Computed values

With HSE, we obtain for In₃TlF₁₀ [No. 51] a high-frequency dielectric constant ε∞ of 2.45, a refractive index n of 1.57, a n_max − n_min of 0.002, a reflectivity below the band gap of 0.049 and an electronic polarizability of 16.1 Å³ per formula unit.

With r2SCAN + spin-orbit coupling, we obtain for electrons in LiSi₂N₃ [No. 36] a peak thermoelectric power factor per relaxation time at 300 K of 33 ×10¹⁰ W/(m K² s), a peak thermoelectric power factor per relaxation time at 600 K of 76 ×10¹⁰ W/(m K² s) and a peak thermoelectric power factor per relaxation time at 900 K of 110 ×10¹⁰ W/(m K² s).

Calculations on V₄YLa₃O₁₆ [No. 21] (absolute temperature 300 K) with r²SCAN yield a phonon frequency below which 50% of the heat is carried for a grain size of 100 nm of 65 cm^-1 and a phonon frequency below which 90% of the heat is carried for a grain size of 100 nm of 174 cm^-1.

With r²SCAN, we obtain for MnPd2 [Pnma] a lattice vibrational free energy at 50 K of 27 meV atom⁻¹, a lattice vibrational free energy at 100 K of 24 meV atom⁻¹, a lattice vibrational free energy at 200 K of 4 meV atom⁻¹, a lattice vibrational free energy at 298 K of -28 meV atom⁻¹, a lattice vibrational free energy at 600 K of -167 meV atom⁻¹ and a lattice vibrational free energy at 1000 K of -411 meV atom⁻¹.

With PBEsol + spin-orbit coupling, we obtain for SnAg₃Te₄ [No. 121] a λe-ph of 0.36, a Σλ_ν/λ for the three lowest phonon branches (ν = 1–3) of 39 %, a SC transition temperature (Tc) of 0.00 K, an anisotropic superconducting transition temperature of 0.00 K, an electronic specific heat coefficient γ including electron-phonon enhancement of 14 mJ/(K² mol of formula units) and a N_↑(EF) + N_↓(EF) of 0.54 per eV per atom.

With r2SCAN + spin-orbit coupling, we obtain for electrons in arsenic dioxide [No. 62] a thermopower at 600 K for a doping level of 1e+18 cm⁻³ of -671 uV/K, a thermopower at 600 K for a doping level of 1e+19 cm⁻³ of -473 uV/K, a thermopower at 600 K for a doping level of 1e+20 cm⁻³ of -277 uV/K and a thermopower at 600 K for a doping level of 1e+21 cm⁻³ of -102 uV/K.

Calculations on TaNbC2 [P4/mmm] with PBEsol + spin-orbit coupling yield a critical temperature for superconductivity with Coulomb parameter μ* = 0.10 of 12 K and a critical temperature for superconductivity with Coulomb parameter μ* = 0.16 of 7.1 K.

With r2SCAN + spin-orbit coupling, we obtain for holes in Pd₃P₂Se₆S₂ [No. 164] (remark: The undoped crystal's own electrons and holes change the coefficient by 10 μV/K or more up to 10¹⁸ per cm³ at 900 K, and the second set's often at heavier doping and lower temperature too. Those values hang on the gap, and on giving electrons and holes the same relaxation time. r2SCAN usually makes a gap too narrow. HSE06 gives these bands a gap of 2.07 eV) a thermopower at 300 K for a doping level of 1e+18 cm⁻³ of 560 uV/K, a thermopower at 300 K for a doping level of 1e+19 cm⁻³ of 364 uV/K, a thermopower at 300 K for a doping level of 1e+20 cm⁻³ of 184 uV/K and a thermopower at 300 K for a doping level of 1e+21 cm⁻³ of 85 uV/K.

Calculations on Zr₄SrSe₈ [No. 166] with r²SCAN yield a temperature coefficient of resistivity at 300 K of 0.35 % per K, an electrical resistivity at 77 K of 22 μΩ-cm, a 300 K resistivity of a 8 nm line along the most conductive of the three axes of 96 μΩ-cm, a 300 K current-weighted mean free path of conduction electrons of 3.1 nm, a transport relaxation time τtr (Drude model, 300 K) of 6.0 fs and an electronic thermal conductivity LσT at 300 K (Wiedemann–Franz) of 6.7 W/(m·K).

With r²SCAN, we obtain for PdLi₂F₆ [No. 136] an average LO phonon energy of 62 meV.

Calculations on holes in MgZrN2 [Pnma] with r2SCAN + spin-orbit coupling yield a max. power factor/τ (Seebeck magnitude ≥ 100 μV/K, T = 600 K) of 16 ×10¹⁰ W/(m K² s) and a max. power factor/τ (Seebeck magnitude ≥ 100 μV/K, T = 900 K) of 36 ×10¹⁰ W/(m K² s).

With r2SCAN and HSE06, we obtain for double perovskite WMgGdNaO₆ (remark: signs depend on the cell's orientation) a piezoelectric charge constant (d14) of 0.1 pC/N, a piezoelectric charge constant (d16) of 4.7 pC/N, a piezoelectric charge constant (d21) of 1.3 pC/N, a piezoelectric charge constant (d22) of 1.4 pC/N, a piezoelectric charge constant (d23) of 1.2 pC/N and a piezoelectric charge constant (d25) of -1.6 pC/N.

Calculations on holes in orthorhombic-I HfO2 [Pbca] with r2SCAN + spin-orbit coupling yield a thermopower at 900 K for a doping level of 1e+18 cm⁻³ of 867 uV/K, a thermopower at 900 K for a doping level of 1e+19 cm⁻³ of 668 uV/K, a thermopower at 900 K for a doping level of 1e+20 cm⁻³ of 470 uV/K and a thermopower at 900 K for a doping level of 1e+21 cm⁻³ of 276 uV/K.

Calculations on NaSb3F10 [P63] with r²SCAN yield a highest linear electro-optical (Pockels) coefficient of 3.70 pm/V, a maximum electro-optic figure of merit n³r of 13.1 pm/V and a maximum n³r/ε with ε along the applied field of 2.69 pm/V.

With r²SCAN, we obtain for CdMgSi₂P₄ [No. 82] (absolute temperature 600 K) a phonon thermal conductivity (κph) of 6.1 W/(m·K), a lattice thermal conductivity κ_pure of isotopically pure material of 6.1 W/(m·K), a κph with boundary scattering for 100 nm grains of 3.1 W/(m·K), a lattice contribution to the thermal diffusivity of 3.2 mm²/s, a volumetric heat capacity at constant volume of 1.88 MJ/(m³ K) and a heat-capacity-weighted anharmonic linewidth-to-frequency ratio in percent of 1.7.

Calculations on NASICON-type BaZr₄P₆O₂₄ with r²SCAN yield an electron Fröhlich coupling constant of 11.0, an αh of 16.5 and an average LO phonon energy of 59 meV.